| Compound | Space group | Case | Method | Remark | WF [eV] |
|---|---|---|---|---|---|
| Ta2HfC3 | P-3m1 | (10-10)-oriented surface, 5.5 Å slab | DFT-PBEsol | - | 4.6 |
| ordered Hf0.75Zr0.25N | C2/m | (010)-oriented surface, 6.4 Å slab | DFT (LDA) | - | 3.1 |
| L10 PdPt | P4/mmm | (110) surface, 13.6 Å film | DFT-r2SCAN | - | 5.4 |
| NbSe2 | P63/mmc | sheet, 2 layers | DFT (LDA) | doubtful | 5.8 |
| VTiC2 | R-3m | (10-10)-oriented surface, 3.5 Å slab | DFT-PBE | - | 3.8 |
| ordered Hf0.5Zr0.5N | C2/m | (010)-oriented surface, 6.5 Å slab | DFT-r2SCAN | - | 3.2 |
| Al2RuCo | P4/mmm | (110)-oriented surface, 8.2 Å slab | PW91 | - | 4.6 |
| CoMo | - | slab cut parallel to the (101) plane, t_film ≈ 8 Å, surface ∥ parent {111}_cubic, outermost Co → Ni | DFT-PBEsol | - | 5.0 |
| TiTaSi2 | Cmmm | (100)-oriented surface, 10.7 Å slab | DFT-PBEsol | - | 4.2 |
| zirconium disulfide (ZrS2) | - | As dopant on a S site in a sheet, doped with 12.5% arsenic, biaxially strained in-plane by +1% | DFT-PBE | - | 6.1 |
| TiIrSi2 | Pmc21 | (010) surface, 9.3 Å film | DFT-r2SCAN | - | 4.8 |
| TaWMo | P3m1 | (11-20) surface, 4.5 Å film | DFT-PBE | - | 4.5 |